- Mg₄Ti₄B₆O₅ (No. 164): DFT-PBE K_0 197 GPa
- RbCoSn₃ (No. 194): r2SCAN+rVV10 K_0 19 GPa
- Hg₂Pd₃VS₆ (No. 164): DFT-r2SCAN mass density 7.05 g cm⁻³, formation energy ΔE_cp relative to the most competing phases 40 meV/atom, atomization energy per atom 3.48 eV/atom, DOS(E_F) 0.25 per eV per atom
- RbZn₂Sb₂ (No. 139): r2SCAN+rVV10 calculated bandgap energy 0.00 eV